First-principles data

tetragonal Ti3NbZn2 (P4/mmm) | PBEsol | computed band gap 0.00 eV
tetragonal Ca2InSn (P4/mmm) | HSE06 | bulk modulus 38 GPa
cubic RuPdSi (F-43m) | PBEsol | elastic constant C44 42.36 GPa | Drude plasma energy (mean over directions) 6.415 eV | resistivity times mean free path, ρλ (mean over directions) 7.404 10⁻¹⁶ Ω m² | Poisson's ratio (Hill average) 0.357 | longitudinal speed of sound in a polycrystal 5.837 km/s | transverse speed of sound in a polycrystal 2.756 km/s
tetragonal Ba4PbO5 (I4) | HSE06 | computed smallest direct gap 3.804 eV
tetragonal CdY2Ag (P4/mmm), -1.2% biaxial strain in the (001) plane | PBEsol (remark: doubtful: differences from other cells or methods may come from unequal k-meshes, smearings or other settings) | lowest optical phonon at the zone centre (negative if imaginary) 82.63 cm⁻¹
trigonal AsTe2 (P-3m1) | HSE06 | density of states within about 0.2 eV of the Fermi level 0.594 states/eV per atom | mean Fermi velocity 9.648 10⁵ m/s
tetragonal Cs4GaI5 (I4) | RS-DDH+SOC | computed band gap 5.27 eV
monoclinic ordered Cd0.5Hg0.5Se0.25S0.5Te0.25 (Pm) | r2SCAN | formation energy -0.47 eV per atom
ZnSiN2 (I-42d), +2% biaxial strain in the (110) plane | r2SCAN | lowest optical phonon at the zone centre (negative if imaginary) 175.5 cm⁻¹
tetragonal lithium aluminum disulfide (P-4m2) | HSE06 | lattice constant a 3.683 Å | lattice constant c 5.739 Å | density 2.091 g/cm³ | mean distance to the nearest neighbour 2.302 Å
monoclinic CsK2Ag3C6 (C2/m) | PBEsol (remark: doubtful: it relaxed to a cell whose proportions differ from the given one's by over 8%) | bulk modulus 29 GPa
hexagonal K4Na2AsBi (P-6m2) | WC | volume 35.4 Å³ per atom
triclinic Bi3SbS4Br4 (P1), +1.2% biaxial strain in the (100) plane | HSE06+D3(BJ) | computed band gap 1.99 eV
ZrCo5 (F-43m) | PBEsol | volume 12.1 Å³ per atom
trigonal Na3HF2 (P-3m1) | PBEsol | volume 12.8 Å³ per atom
CaZnGa2Al (I-4m2), +3% biaxial strain in the (001) plane, other dimensions held | HSE06 | computed band gap 0.00 eV